Calculated properties

V3GeC in Cmcm, v_V⁰ center, Wyckoff site 8f, x = 0, y = 0.37, z = 0.05, V-rich chemical potential
functional: r2SCAN meta-GGA
defect formation energy: 2.70 eV

HfBi2CaO6 in R3, N_O center, 9b site (0.01, 0.42, 0.78)
functional: r2SCAN with HSE06 band edges
emission width at 300 K (electron capture at charge 0): 0.57 eV

Al22Mo5(010) surface in Fdd2, terminated by Al over Al and Mo and, on the other side, terminated by Al over Al and Al
functional: r2SCAN meta-GGA
mean surface energy: 1.43 J/m²
mean tensile surface stress averaged over directions: 0.9 N/m

monoclinic hafnium oxide, Ca_Hf-W_Hf pair
functional: HSE06 hybrid DFT
transition level above valence band (0/-1): 3.32 eV
transition level below conduction band (0/-1): 2.36 eV
transition level above valence band (-1/-2): 3.98 eV
transition level below conduction band (-1/-2): 1.71 eV
transition level above valence band (-2/-3): 5.39 eV
transition level below conduction band (-2/-3): 0.30 eV

GeIrSe in P2_1, V_Ge center, on the 2a site, fractional coordinates 0.15, 0, 0.13
functional: r2SCAN with HSE06 band edges
remark: further charges may be stable
transition level above valence band (+1/0): 0.27 eV
transition level below conduction band (+1/0): 1.09 eV
transition level above valence band (0/-1): 1.03 eV
transition level below conduction band (0/-1): 0.32 eV

MgS in F-43m, interstitial Li, in the growth that favours it most
functional: r2SCAN with HSE06 band edges
formation energy with Fermi level in mid gap: -0.54 eV

MoBaF6(01-1) surface in P-1, terminated by F over F, F and BaMo, from the bulk band edges
functional: HSE06 hybrid DFT
ionization energy: 6.93 eV

NbRhCa2O6(010) surface in P2_1/c, terminated by 2 O over Ca, from the bulk band edges
functional: r2SCAN meta-GGA
electron affinity: 4.01 eV

PdSr(110) surface in Cmcm, terminated by Sr over Pd
functional: r2SCAN meta-GGA
work function: 2.19 eV

ZnAu4Hf(001) surface in C2/m, terminated by Au over Au and Hf
functional: r2SCAN meta-GGA
work function: 4.53 eV

BeMgSi2P4(100) surface in I-4, terminated by 2 P over MgBeSi2
functional: r2SCAN meta-GGA
outer atoms move out from slab middle (P): -0.15 Å

ordered BaSe0.5S0.5 in R-3m, self-trapped hole (STH)
functional: r2SCAN+rVV10
remark: no self-trapped carrier was found
trapping energy: 0.00 eV